DFT results

[r²SCAN ΔSCF] low quartz (SiO2), Au dopant on a Si site, charge -1, atom: Au with 4 O at 1.94 to 1.96 Å, part of the defect (remark: such values missed their lab check, which had only other elements; the frozen core may make Au's shifts too large): Au 4f binding energy minus that of gold substituting for silicon in charge state -3 = 5.44 eV, initial-state component of the Au 4f XPS chemical shift, referenced to gold substituting for silicon in the -3 charge state = 5.70 eV, final-state screening term in ΔEB(Au 4f) relative to Au_Si(q = -3) = -0.26 eV
[HSE06 ΔSCF on r²SCAN geometries] monoclinic HfO2 (P21/c), interstitial Au, charge +3, atom: Au with 4 O at 1.98 to 1.99 Å and 2 Hf at 2.64 Å, part of the defect (remark: such values missed their lab check, which had only other elements; the frozen core may make Au's shifts too large): Au 4f binding energy minus that of gold substituting for hafnium in charge state -3 = 5.12 eV
[PBEsol ΔSCF on r²SCAN geometries] alpha-Al2O3 (R-3c), Au on Al's site, charge +2, atom: Au with 6 O at 1.98 to 2.00 Å, part of the defect (remark: such values missed their lab check, which had only other elements; the frozen core may make Au's shifts too large; less sure, as charge may have moved towards the hole): Au 4f binding energy minus that of gold substituting for aluminum in charge state -2 = 7.43 eV
[PBEsol ΔSCF on r²SCAN geometries] diamond cubic Si, Sn–Au defect pair (Sn(Si)–Au(Si)), charge -1, atom: Au with 3 Si at 2.36 Å and 1 Sn at 2.64 Å, part of the defect (remark: such values missed their lab check, which had only other elements; the reference defect: the ground state's spin is unsure; one k-point can split like atoms by about 0.3 eV; the frozen core may make Au's shifts too large; less sure, as charge may have moved towards the hole): Au 4f binding energy minus that of gold substituting for silicon in charge state -1 = -0.15 eV
[PBEsol ΔSCF on r²SCAN geometries] HfZrO4 (Pc), Au on Hf's site, polar orthorhombic phase, Hf and Zr in alternate (001) planes, charge +1, atom: Au with 6 O at 2.00 to 2.09 Å, part of the defect (remark: such values missed their lab check, which had only other elements; the frozen core may make Au's shifts too large; less sure, as charge may have moved towards the hole): Au 4f binding energy minus that of gold substituting for hafnium in charge state -3 = 4.21 eV